Simulation summary

- bismuth-doped diamond (Fd-3m, 3.12% of C sites substituted, 5.5×10²¹ cm⁻³), periodic array of neutral dopants, at the undoped r2SCAN lattice, no spin-orbit coupling: DFT (r2SCAN) (remark: not checked against measurements; its carriers are neither clearly free nor bound) doping-induced shift of the lowest sublevel of the split valence band edge -1.618 eV, spectral weight of the lowest sublevel of the split valence band edge 25 %, dopant-induced energy shift of the second-lowest-lying state split from the valence-band edge 0.548 eV, spectral weight of the second-lowest sublevel of the split valence band edge 64 %
- interface-adjacent H interstitial in the HfO<sub>2</sub>/GaN(0001) heterostructure, 4.6 Å into the amorphous HfO2 from interface 2, the N face, (000-1), of GaN against HfO2, bonded to 1 O at charge +1, bonded to 3 Hf at charge -1: DFT (r2SCAN) (remark: one site in one model; the H stays a proton, with its electrons on the stack's own atoms; not converged with the cell's size; the same calculation in HSE06 missed its lab check) effective correlation energy U (negative for negative-U behavior), charge state 0 -1.92 eV
- Bi_5/ZrN(100) (clean surface), lowest flat-lying form: r2SCAN+rVV10 (remark: the flat form isn't level) smallest Bi-Bi separation within the cluster 3.00 Å, shortest adsorbate–N(surface) distance 2.32 Å, net Bader charge of the cluster -1.86 e, net Hirshfeld spin moment of the cluster 0.0 μ_B, E<sub>adh</sub> (vs. isolated cluster at its as-adsorbed geometry, positive if bound) 8.21 eV
- α-Al<sub>2</sub>O<sub>3</sub>, (H<sub>i</sub>–Zn<sub>Al</sub>) defect complex, charge +1, spin 1/2, about C1 symmetry, nucleus: O with 3 Al at 1.87 to 1.90 Å and 1 Zn at 2.23 Å, 2.63 Å from the atom with the most spin: hybrid DFT (HSE06) l = 1 component of the spin population in the atom's PAW sphere 0.033 electrons